DFT results

Mn₂As, film, in (110) orientation,, thickness t ≈ 8 Å
functional: DFT-PBEsol
remark: doubtful
work function φ: 4.47 eV